With transition-state theory on HSE06-D3(BJ)//r²SCAN+rVV10, we obtain for the reaction GeH4(g) → GeH3* + H* (dissociative adsorption) at the two atoms of one dimer (bare Si and bare Si) on clean Si(001)-2×1 with a single C atom at the nearest non-bonded equivalent surface site (2.36 nm² cell) (remark: r2SCAN+rVV10 missed its lab check on barriers) a log k (base 10, s⁻¹) referenced to the adsorbed state, T = 800 °C of 10.9 and a log k (base 10, s⁻¹) referenced to the adsorbed state, T = 1000 °C of 11.1.

With transition-state theory on r²SCAN+rVV10, we obtain for the reaction [S]* + HfCp(NMe2)3 → NMe2* + [S]Hf(C5H5)(NMe2)2* (HfCp(NMe2)3 = (cyclopentadienyl)tris(dimethylamido)hafnium) at a full inhibitor layer of benzenethiol (bound by PhSH → C6H5* + S* + ½ H2; 2.0 per nm²) on bare tungsten(110) (1.48 nm² cell, gas at 10 Pa) (remark: not checked against measurements; from a constrained structure, not a true saddle; with estimated vibrations) a lg(A/s⁻¹) for the forward reaction of the adsorbed reactant, T = 250 °C of 8.2 and a base-10 logarithm of the unimolecular rate constant from the adsorbed state in s⁻¹ at 250 °C of -10.3.

Calculations on missing O atom near the interface of amorphous Al2O3 with amorphous In3GaZn2O8 (2.2 Å into the amorphous Al2O3 from interface 1, total charge +1, reaction: H in the O vacancy → the vacancy + H on a nearby anion) with r²SCAN (remark: one path at one site in one model; an end point may not be fully relaxed; more than one step, with one saddle converged; the path dips below its start; the reactants have a lower arrangement; the products have a lower arrangement; only H's modes are counted; not checked against measurements) yield a ΔZPE of the forward barrier for H of -0.070 eV, a ZPE correction to the forward barrier (D) of -0.049 eV, a zero-point shift of the backward barrier, protium of -0.178 eV, a zero-point energy correction to the reverse barrier for deuterium of -0.126 eV, a ZPE correction to the reaction energy (H) of 0.108 eV and a zero-point vibrational energy (ZPVE) correction to the energy of reaction, deuterium case of 0.077 eV.

Calculations on the reaction [C5H9O2]* + HfCl4 → Cl* + [C5H9O2]HfCl3 at a full inhibitor layer of pivalic acid (bound by tBuCOOH + NH2* → C5H9O2* + NH3; 3.4 per nm²), less one molecule per cell, on amorphous Si3N4 with 4.3 NH2 and 4.3 NH per nm² (1.16 nm² cell) with optB88-vdW//r²SCAN+rVV10 (remark: not checked against measurements; an unconfirmed saddle; its edge-sharing tetrahedra may be unusually reactive; one patch of a glass that a learned potential made; the slab has a lower form) yield an energy of the transition state with respect to the separated reactants of 0.46 eV and an activation energy from the adsorbed state of 1.81 eV.

Calculations on Ba3Ge5 (space group Cmcm) (r2SCAN structure, axes b < a < c) with r²SCAN+SOC + Boltzmann transport with a constant mean free path (remark: not checked against measurements) yield a [ρ(B) − ρ(0)]/ρ(0) (orbital, B ⊥ J, mean of three axes, Bλ = 100 T nm) of 3.0 %, a [ρ(B) − ρ(0)]/ρ(0) (orbital, B ⊥ J, mean of three axes, Bλ = 1000 T nm) of 69 %, a longitudinal orbital magnetoresistance Δρ/ρ at Bℓ = 100 T nm, averaged over three axes of 1.1 % and a longitudinal orbital magnetoresistance Δρ/ρ at Bℓ = 1000 T nm, averaged over three axes of 21 %.

Calculations on a single silicon vacancy near the boundary between SiO2 and (001) Si0.75Ge0.25 epitaxially strained to Si (4.8 Å into the Si0.75Ge0.25 from interface 2, at a site bonded to 1 Ge + 3 Si, Fermi level at the VBM of Si0.75Ge0.25, against Si) with HSE (remark: one site in one model; a nearby site is lower; a lower state of another sort isn't counted; not checked against measurements) yield a formation energy, charge state +1 of 3.56 eV, a formation energy, charge state 0 of 3.40 eV and a formation energy, charge state -1 of 3.92 eV.

With DLPNO-CCSD(T)/CBS//B3LYP-D4 plus ωB97M-V/SMD solvation, we obtain for the oxidation of the Si–Sn bond in the SiGeSn cluster model SiH2(OH)-SnH3 by HO2⁻ in water (3 further explicit waters, etchant at 1 mol/L, multistep oxidation) (remark: this method missed its lab check) a G_rel of the reactant complex (RC) at 25 °C, with the infinitely separated reactants set to zero of -14.8 kJ mol⁻¹, a ΔG_TS1 relative to the sum of the isolated reactants (Si–O bond making, T = 25 °C) of 21.9 kJ mol⁻¹, a G(first intermediate, adduct) − G(separated reactants) at 25 °C of -4.9 kJ mol⁻¹, a Gibbs free energy change ΔG on going from the separated reactants to the second TS (Si–Sn scission) at 25 °C of 5.0 kJ mol⁻¹, a Gibbs energy of the 2nd intermediate with respect to the infinitely separated reactants at 25 °C (bond ruptured, new group attached to the centre) of -44.4 kJ mol⁻¹ and a Gibbs energy of the third transition state relative to the separated reactants (Sn-O forms and O-O breaks, 25 °C) of -14.2 kJ/mol.

With RPBE//rev-vdW-DF2, we obtain for the surface reaction CH2OH_ads → CH2_ads + OH_ads on C54 TiSi2(111), Si termination (remark: not checked against measurements) a reaction energy relative to isolated adsorbed species, without coadsorbate interactions of -0.92 eV.

Calculations on the inversion domain boundary of Holt's type on (10-10) in GaN (gallium(III) nitride) (space group P6_3mc, #186) (after sliding sideways from the ideal structure, repeated every 30 Å) with HSE06 on r²SCAN geometries (remark: not checked against measurements) yield a theoretical BGN of 1.301 eV, a valence-band offset relative to the perfect crystal (positive when the edge is higher) of 1.221 eV, a CBM shift relative to the perfect crystal of -0.079 eV and a theoretical energy gap E_g of the pristine crystal (no fault) of 3.214 eV.

Calculations on gaseous MoCl5 (10 Pa in 100 Pa of N2) with unimolecular rate theory on PBE0-D3(BJ) (remark: the same calculation in ωB97M-V missed its lab check on main-group rates) yield a log10 of the upper limit to the total single-step unimolecular decomposition rate in s⁻¹ at 100 °C of -8.6, a log10 of the upper limit to the total single-step unimolecular decomposition rate in s⁻¹ at 200 °C of -3.7, a log10 of the upper limit to the total single-step unimolecular decomposition rate in s⁻¹ at 300 °C of -0.8, a log10 of the upper limit to the total single-step unimolecular decomposition rate in s⁻¹ at 400 °C of 1.1 and a conservative (lower-bound) decomposition temperature, total one-step unimolecular rate of 0.01 s⁻¹ of 250 °C.

Calculations on an In atom (bonded to 6 O at 2.02 to 2.30 Å) in InGaZnO4 (amorphous, quench rate = 270 K/ps) (defect-free, quenched sample 3) with HSE06 on r²SCAN geometries (remark: such values missed their lab check, which had only other elements; a learned potential made the glass; the sign means little, as η is near 1) yield a C_Q(¹¹⁵In) of 302 MHz.

Calculations on the reaction Ru(tmm)(CO)3 → Ru(tmm)(CO)2* + CO* (Ru(tmm)(CO)3 = tricarbonyl(trimethylenemethane)ruthenium) at a full inhibitor layer of CF3COOH (bound by CF3COOH → C2O2F3* + ½ H2; 5.6 per nm²) on bare TiN(100) slab (1.78 nm² cell, gas at 10 Pa) with transition-state theory on r²SCAN+rVV10 (remark: not checked against measurements; from a constrained structure, not a true saddle; its electronic state is in doubt; the final products' energy is unknown; with estimated vibrations) yield a log10(net TOF / s⁻¹) at 150 °C, without competing reactions of -66.5, a log10(net TOF / s⁻¹) at 250 °C, without competing reactions of -54.3 and a log10(net TOF / s⁻¹) at 350 °C, without competing reactions of -45.9.